Simulation summary

| formula | symmetry | theory | elastic Debye temperature θD [K] | experiment |
|---|---|---|---|---|
| tetragonal Na2CdSiSe4 | No. 121 | N12 | 197.7 | - |
| tetragonal TiMoSb | No. 107 | PBEsol | 382.9 | - |
| orthorhombic NbNiB4 | No. 65 | PBEsol | 758.1 | - |
| rhombohedral Hf2C | No. 166 | r2SCAN | 276.9 | - |
| Zn2Cd3S3Se2 | R3m | PBEsol | 231.8 | - |
| monoclinic Ba2La2O2Se3 | No. 12 | SevenNet-0 (machine-learned potential) | 191.7 | - |
| BaCuSn | P-6m2 | PBEsol | 170.9 | - |
| monoclinic KAg2SbSe3S | No. 8 | PBEsol | 147.1 | - |
| Be3CdZn2Se6 | P3m1 | PBEsol | 302.4 | - |
| rhombohedral Ba2MgCu | No. 160 | PBEsol | 100.2 | - |
| orthorhombic Zn3SnS2Se2 | No. 65 | PBEsol | 308.4 | - |
| orthorhombic InAlBSb3 | No. 31 | PBEsol | 270.8 | - |
| orthorhombic SrAgIn | No. 44 | HSE06 | 197.0 | - |
| Rb3NaAuICl2 | Pm | PBEsol | 131.7 | - |
| tetragonal BaHN | No. 107 | optB88-vdW | 275.0 | - |
| tetragonal Hg3Zn4S7 | No. 119 | PBEsol | 243.2 | - |
| tetragonal MgCdSn2P4 | No. 82 | PBEsol | 294.9 | - |
| hexagonal lanthanum fluoroselenide (LaSeF) | No. 187 | PBEsol | 319.4 | - |
| orthorhombic TaNbW6 | No. 65 | PBEsol | 357.9 | - |
| orthorhombic molybdenum diboride (MoB2) | No. 59 | BEEF-vdW | 864.6 | MoB2 (phase not stated): Debye temperature 534 K (calorimetric, low-temperature heat capacity) |
| tetragonal Cu2AlBSe4 | No. 82 | PBEsol | 335.3 | - |
| monoclinic Mg3PCl3 | No. 6 | HSE06 | 247.8 | - |
| tetragonal Pt2CdGa | No. 123 | HSE06 | 235.5 | - |
| orthorhombic MgHg2Te3 | No. 44 | PBEsol | 144.8 | - |
| alpha-cristobalite gallium(III) phosphate | - | r2SCAN | 368.7 | - |
| tetragonal CsRbSr2Bi2 | No. 99 | PBEsol | 112.0 | - |
| orthorhombic Hf6Nb2WIn3 | No. 65 | PBEsol | 265.2 | - |
| KAsS2 | P-3m1 | HSE06 | 355.8 | - |
| orthorhombic CoPt2NiAl4 | No. 65 | PBEsol | 338.9 | - |
| tetragonal ZrAgAl2 | No. 123 | PBEsol | 417.5 | - |
| AgMg2BO4 | I-42m | PBEsol | 523.2 | - |
| rhombohedral In7AsSb6 | No. 160 | PBEsol | 198.0 | - |